formula; case; functional; remark; result
hydrogenated amorphous silicon carbon nitride (SiCN:H) with 39 at.% H (model composition Si36N22C28H54); reaction Si-N + NH3 → Si-NH2 + H-N of one molecule with one Si-N bond, one site selected for a low-lying product, d(Si–N) = 1.79 Å, ∠Si–N–Si = 112° and 127° involving this bond, attacked Si with 4 N neighbors, leaving N with 3 Si; PBE0-D3(BJ) on r²SCAN+rVV10 geometries; the glass is a bond-switching model; "calculated band gap at Γ of the host cell before the molecule is added 5.46 eV; calculated Γ–Γ gap of the periodic cell at the reactant-complex geometry 5.45 eV; calculated supercell bandgap at the Γ point in the transition state 5.47 eV; calculated Γ-point band gap of the product supercell 5.45 eV"
hydrogen-free a-SiOC containing 9 at.% carbon (Si42C10O64 cell); reaction Si-C + NH3 → Si-NH2 + H-C of one molecule with one Si-C bond, at a 1.89 Å scissile bond chosen as representative, where the attacked silicon has 2 O and 2 C ligands and the leaving carbon binds 4 Si, its other bonds at 84°, 103° and 112° to this one; PBE0-D3(BJ) on r²SCAN+rVV10 geometries; the glass is a bond-switching model; "calculated band gap at Γ of the host cell before the molecule is added 6.84 eV; calculated Γ–Γ gap of the periodic cell at the reactant-complex geometry 6.84 eV; calculated supercell bandgap at the Γ point in the transition state 5.34 eV; calculated Γ-point band gap of the product supercell 6.67 eV"
porous carbon-doped oxide (SiCOH) with a methyl-to-silicon ratio of 2:3 (Si27C18O45H54 supercell); reaction Si-O + NH3 → Si-NH2 + H-O of one molecule with one Si-O bond, attack at the Si of one SiO3C1 unit, 1.64 Å bond picked for low saddle-point energy, leaving O shared by 2 Si with a bridging angle of 131°; PBE0-D3(BJ) on r²SCAN+rVV10 geometries; the glass is a bond-switching model; "calculated band gap at Γ of the host cell before the molecule is added 7.77 eV; calculated Γ–Γ gap of the periodic cell at the reactant-complex geometry 6.38 eV; calculated supercell bandgap at the Γ point in the transition state 6.68 eV; calculated Γ-point band gap of the product supercell 7.29 eV"
BPSG with an atomic ratio B:P:Si = 3:2:14 (modeled as Si28B6P4O75); reaction P=O + HF → P(F)-OH of one molecule with one P=O bond, at one representative 1.45 Å bond, attacked P with P–O bond lengths of 1.45, 1.54, 1.57 and 1.60 Å, double-bonded O bound to 1 P; PBE0-D3(BJ) on r²SCAN+rVV10 geometries; "the glass is a bond-switching model; the highest of 2 saddles"; calculated supercell bandgap at the Γ point in the transition state 7.84 eV
a-Si:H (10% H, H12Si108 cell); reaction Si-H + H2 → Si-H + H2 of one molecule with one Si-H bond, at one 1.5 Å bond picked for a low transition state, with the attacked Si bonded to 1 H and 3 Si, and the leaving H to 1 Si; PBE0-D3(BJ) on r²SCAN+rVV10 geometries; "a learned potential made the glass; the highest of 2 saddles; a higher saddle may lie on the way"; calculated supercell bandgap at the Γ point in the transition state 1.93 eV
F-doped silicon oxide (SiOF) with 7 at.% F (amorphous Si36F8O68 model); reaction Si-F + NH3 → Si-NH2 + HF of one molecule with one Si-F bond, at one 1.58 Å bond picked for a low transition state, with the attacked Si bonded to F at 1.58, O at 1.60, O at 1.61 and O at 1.62 Å, and the leaving F to Si at 1.58 Å, the 2nd of 2 such; r²SCAN+rVV10; "the glass is a bond-switching model; the highest of 2 saddles"; calculated supercell bandgap at the Γ point in the transition state 6.20 eV
Zn2SiO4 glass; reaction Si-O + H2O → Si-OH + H-O of one molecule with one Si-O bond, single reaction site chosen for low E_product, 1.59 Å bond, first shell of attacked Si: 4 O, of leaving O: 1 Si and 1 Zn, θ(Si–O–Zn) = 145°; PBE0-D3(BJ) on r²SCAN+rVV10 geometries; a learned potential made the glass; calculated band gap at Γ of the host cell before the molecule is added 4.85 eV
borosilicate glass with four B to 15 Si (modelled as Si30B8O72); reaction B-O + HF → B-F + H-O of one molecule with one B-O bond, at one 1.37 Å bond picked for a low transition state, with the attacked B bonded to 3 O, and the leaving O to 1 B and 1 Si at an angle of 124° to the bond; PBE0-D3(BJ) on r²SCAN+rVV10 geometries; the glass is a bond-switching model; "calculated band gap at Γ of the host cell before the molecule is added 8.24 eV; calculated Γ–Γ gap of the periodic cell at the reactant-complex geometry 8.21 eV; calculated supercell bandgap at the Γ point in the transition state 8.27 eV; calculated Γ-point band gap of the product supercell 8.31 eV"
amorphous BN with sp² bonding; reaction B-N + NH3 → B-NH2 + H-N of one molecule with one B-N bond, a single typical 1.47 Å bond between the attacked B (bound to 3 N) and the leaving N (bound to 3 B, angles to the bond 110° and 122°); PBE0-D3(BJ) on r²SCAN+rVV10 geometries; the glass is a bond-switching model; "calculated band gap at Γ of the host cell before the molecule is added 4.21 eV; calculated Γ–Γ gap of the periodic cell at the reactant-complex geometry 4.12 eV"
densified vitreous SiO2; reaction Si-O + HF → Si-F + H-O of one molecule with one Si-O bond, attack on Si bonded to 4 O, cleaving one typical 1.63 Å bond to O that bridges 2 Si at 131°; PBE0-D3(BJ) on r²SCAN+rVV10 geometries; "the glass is a bond-switching model; the highest of 2 saddles"; calculated supercell bandgap at the Γ point in the transition state 8.16 eV
amorphous silicon nitride with 20 at.% incorporated H (SiN:H, simulated as Si44N62H26); reaction Si-N + HF → Si-F + H-N of one molecule with one Si-N bond, a single bond of length 1.78 Å selected for low TS energy, target Si bound to 4 N, departing N bound to 1 H plus 2 Si at 112° and 133° from the bond; r²SCAN+rVV10; the glass is a bond-switching model; "calculated band gap at Γ of the host cell before the molecule is added 3.98 eV; calculated Γ–Γ gap of the periodic cell at the reactant-complex geometry 4.08 eV"
Al2O3 glass; reaction Al-O + HCl → Al-Cl + H-O of one molecule with one Al-O bond, single 1.77 Å bond picked for low TS energy, attacked Al 4-fold coordinated by O, leaving O 3-fold coordinated by Al with its other bonds at 91° and 138° to this one; PBE0-D3(BJ) on r²SCAN+rVV10 geometries; a learned potential made the glass; "calculated band gap at Γ of the host cell before the molecule is added 6.23 eV; calculated Γ–Γ gap of the periodic cell at the reactant-complex geometry 6.29 eV"
Hf2Si2O5N2 glass; reaction Hf-O + H2O → Hf-OH + H-O of one molecule with one Hf-O bond, single site selected for low E_TS, d(Hf–O) = 2.02 Å, attacked Hf bonded to 3 O + 2 N, leaving O to 3 Hf, ∠Hf–O–Hf = 122° and 133° from this bond; r²SCAN+rVV10; "a learned potential made the glass; the attacked bond doesn't fully break"; "calculated supercell bandgap at the Γ point in the transition state 3.24 eV; calculated Γ-point band gap of the product supercell 3.27 eV"
hydrogenated amorphous silicon carbide (SiC:H) with 42% H (modelled as Si40C44H60); reaction Si-CH3 + HF → Si-F + CH4 of one molecule with one Si-CH3 bond, at one 1.88 Å bond picked for a low transition state, with the attacked Si bonded to 2 C and 2 Si, and the leaving C to 3 H and 1 Si at angles of 108°, 109° and 114° to the bond; PBE0-D3(BJ) on r²SCAN+rVV10 geometries; the glass is a bond-switching model; "calculated band gap at Γ of the host cell before the molecule is added 4.35 eV; calculated Γ–Γ gap of the periodic cell at the reactant-complex geometry 4.36 eV; calculated supercell bandgap at the Γ point in the transition state 4.37 eV; calculated Γ-point band gap of the product supercell 4.44 eV"
Si4O5N2 glass; reaction Si-O + NH3 → Si-NH2 + H-O of one molecule with one Si-O bond, attack on Si bonded to 3 O and 1 N, cleaving one typical 1.61 Å bond to O that bridges 2 Si at 131°; PBE0-D3(BJ) on r²SCAN+rVV10 geometries; "a learned potential made the glass; the attacked bond doesn't fully break"; "calculated supercell bandgap at the Γ point in the transition state 6.04 eV; calculated Γ-point band gap of the product supercell 5.97 eV"
amorphous SiBCN with 8% H (modelled as Si28B24N54C8H10); reaction B-C + H2O → B-OH + H-C of one molecule with one B-C bond, at one 1.6 Å bond picked as typical, with the attacked B bonded to 2 N and 1 C, and the leaving C to 4 B at angles of 108°, 118° and 119° to the bond; PBE0-D3(BJ) on r²SCAN+rVV10 geometries; "the glass is a bond-switching model; this glass's gap and easiest reactions may be those of defects"; "calculated band gap at Γ of the host cell before the molecule is added 3.82 eV; calculated Γ–Γ gap of the periodic cell at the reactant-complex geometry 3.82 eV; calculated supercell bandgap at the Γ point in the transition state 3.76 eV; calculated Γ-point band gap of the product supercell 3.79 eV"
Si2N2O glass; reaction Si-O + NH3 → Si-NH2 + H-O of one molecule with one Si-O bond, attack on Si bonded to 3 O and 1 N, cleaving one typical 1.61 Å bond to O that bridges 2 Si at 122°; PBE0-D3(BJ) on r²SCAN+rVV10 geometries; a learned potential made the glass; "calculated band gap at Γ of the host cell before the molecule is added 5.91 eV; calculated Γ–Γ gap of the periodic cell at the reactant-complex geometry 6.03 eV"
MgAl2O4 glass; reaction Mg-O + H2O → Mg-OH + H-O of one molecule with one Mg-O bond, one representative site: d(Mg–O) = 2.05 Å, attacked Mg neighbors 5 O, leaving O neighbors 3 Al + 1 Mg, ∠Mg–O–X = 96°, 111°, 114° from this bond; r²SCAN+rVV10; a learned potential made the glass; "calculated band gap at Γ of the host cell before the molecule is added 4.18 eV; calculated Γ–Γ gap of the periodic cell at the reactant-complex geometry 4.29 eV"
non-crystalline SiOₓ of composition x = 1.75 (Si40O70 cell); reaction Si-Si + H2O → Si-OH + H-Si of one molecule with one Si-Si bond, at one 2.32 Å bond picked for a low transition state and as typical, with the attacked Si bonded to 3 O and 1 Si, and the leaving Si to 3 O and 1 Si at angles of 103°, 111° and 119° to the bond; PBE0-D3(BJ) on r²SCAN+rVV10 geometries; the glass is a bond-switching model; "calculated band gap at Γ of the host cell before the molecule is added 6.75 eV; calculated Γ–Γ gap of the periodic cell at the reactant-complex geometry 6.72 eV; calculated supercell bandgap at the Γ point in the transition state 6.73 eV; calculated Γ-point band gap of the product supercell 6.82 eV"
phosphosilicate glass with one P to eight Si (modelled as Si32P4O74); reaction P=O + HF → P(F)-OH of one molecule with one P=O bond, at one 1.46 Å bond picked for a low transition state, with the attacked P bonded to 4 O, and the double bond's O to 1 P; r²SCAN+rVV10; the glass is a bond-switching model; "calculated band gap at Γ of the host cell before the molecule is added 5.32 eV; calculated Γ–Γ gap of the periodic cell at the reactant-complex geometry 5.28 eV; calculated Γ-point band gap of the product supercell 5.33 eV"
amorphous SiOCN with 11 at.% H (Si40O40N18C10H14 model); reaction Si-N + H2 → Si-H + H-N of one molecule with one Si-N bond, for cleavage of one typical 1.77 Å bond between the Si under attack (bound to 1 O, 2 N, 1 C) and the departing N (bound to 3 Si, at 107° and 122° to that bond); PBE0-D3(BJ) on r²SCAN+rVV10 geometries; the glass is a bond-switching model; "calculated band gap at Γ of the host cell before the molecule is added 6.46 eV; calculated Γ–Γ gap of the periodic cell at the reactant-complex geometry 6.55 eV"
MgSiO3 glass; reaction Mg-O + H2O → Mg-OH + H-O of one molecule with one Mg-O bond, at one 1.97 Å bond picked for a low transition state and for a low product, with the attacked Mg bonded to 4 O, and the leaving O to 1 Si and 2 Mg at angles of 91° and 141° to the bond; PBE0-D3(BJ) on r²SCAN+rVV10 geometries; "a learned potential made the glass; the attacked bond doesn't fully break"; calculated Γ-point band gap of the product supercell 6.66 eV
GeO2 glass; reaction Ge-O + H2 → Ge-H + H-O of one molecule with one Ge-O bond, one 1.77 Å bond screened for low saddle-point and product energies, nearest neighbours 4 O for the attacked Ge and 2 Ge for the leaving O, whose bond angle is 114°; PBE0-D3(BJ) on r²SCAN+rVV10 geometries; "a learned potential made the glass; reducing the cations instead may be far more favourable"; "calculated supercell bandgap at the Γ point in the transition state 5.05 eV; calculated Γ-point band gap of the product supercell 5.47 eV"
hydrogenated amorphous silicon carbonitride (SiCN:H) with 21% H (modelled as Si46N32C26H28); reaction Si-N + HF → Si-F + H-N of one molecule with one Si-N bond, at one 1.73 Å bond picked as typical, with the attacked Si bonded to 2 N and 2 C, and the leaving N to 3 Si at angles of 121° and 122° to the bond; PBE0-D3(BJ) on r²SCAN+rVV10 geometries; "the glass is a bond-switching model; this glass's gap and easiest reactions may be those of defects; the highest of 2 saddles; the attacked bond doesn't fully break"; calculated supercell bandgap at the Γ point in the transition state 4.57 eV
Si3N4 glass; reaction Si-N + HCl → Si-Cl + H-N of one molecule with one Si-N bond, single 1.77 Å bond picked for low TS energy, attacked Si 4-fold coordinated by N, leaving N 3-fold coordinated by Si with its other bonds at 108° and 123° to this one; PBE0-D3(BJ) on r²SCAN+rVV10 geometries; a learned potential made the glass; calculated band gap at Γ of the host cell before the molecule is added 4.89 eV
HfSiO4 glass; reaction Hf-O + H2O → Hf-OH + H-O of one molecule with one Hf-O bond, one representative site: d(Hf–O) = 1.98 Å, ∠Hf–O–Si = 134°, attacked Hf neighbors 6 O, leaving O neighbors 1 Si + 1 Hf; PBE0-D3(BJ) on r²SCAN+rVV10 geometries; a learned potential made the glass; "calculated band gap at Γ of the host cell before the molecule is added 6.72 eV; calculated Γ–Γ gap of the periodic cell at the reactant-complex geometry 6.79 eV"
InGaZnO4 glass; reaction Zn-O + H2O → Zn-OH + H-O of one molecule with one Zn-O bond, attack on Zn with 4 O ligands, at one bond of length 1.97 Å selected for a low TS, leaving O attached to 2 Zn and 2 In at 84°, 113° and 166° relative to the bond; r²SCAN+rVV10; a learned potential made the glass; "calculated band gap at Γ of the host cell before the molecule is added 1.43 eV; calculated Γ–Γ gap of the periodic cell at the reactant-complex geometry 1.36 eV"
TiO2 glass; reaction Ti-O + HF → Ti-F + H-O of one molecule with one Ti-O bond, a single typical 1.92 Å bond between the attacked Ti (bound to 6 O) and the leaving O (bound to 3 Ti, angles to the bond 97° and 155°); PBE0-D3(BJ) on r²SCAN+rVV10 geometries; a learned potential made the glass; calculated band gap at Γ of the host cell before the molecule is added 4.96 eV
ZrO2 glass; reaction Zr-O + H2 → Zr-H + H-O of one molecule with one Zr-O bond, a single typical 2.02 Å bond between the attacked Zr (bound to 7 O) and the leaving O (bound to 3 Zr, angles to the bond 107° and 145°); PBE0-D3(BJ) on r²SCAN+rVV10 geometries; a learned potential made the glass; "calculated band gap at Γ of the host cell before the molecule is added 5.95 eV; calculated Γ–Γ gap of the periodic cell at the reactant-complex geometry 5.94 eV"
amorphous SiO2 with one OH group to six Si (modelled as Si36O75H6); reaction Si-O + HCl → Si-Cl + H-O of one molecule with one Si-O bond, at one 1.61 Å bond picked for a low product, with the attacked Si bonded to 4 O, and the leaving O to 2 Si at an angle of 141° to the bond; PBE0-D3(BJ) on r²SCAN+rVV10 geometries; the glass is a bond-switching model; "calculated band gap at Γ of the host cell before the molecule is added 8.18 eV; calculated Γ–Γ gap of the periodic cell at the reactant-complex geometry 7.48 eV; calculated supercell bandgap at the Γ point in the transition state 6.84 eV; calculated Γ-point band gap of the product supercell 8.03 eV"
Zr2Al2O7 glass; reaction Al-O + HF → Al-F + H-O of one molecule with one Al-O bond, one site selected for a low-lying product, d(Al–O) = 1.76 Å, ∠Al–O–Al = 116° and 141° involving this bond, attacked Al with 4 O neighbors, leaving O with 3 Al; PBE0-D3(BJ) on r²SCAN+rVV10 geometries; a learned potential made the glass; calculated band gap at Γ of the host cell before the molecule is added 6.10 eV
Al2SiO5 glass; reaction Si-O + H2O → Si-OH + H-O of one molecule with one Si-O bond, attack on Si bonded to 4 O, cleaving one typical 1.6 Å bond to O that bridges 2 Si at 137°; PBE0-D3(BJ) on r²SCAN+rVV10 geometries; a learned potential made the glass; "calculated band gap at Γ of the host cell before the molecule is added 6.47 eV; calculated Γ–Γ gap of the periodic cell at the reactant-complex geometry 6.45 eV"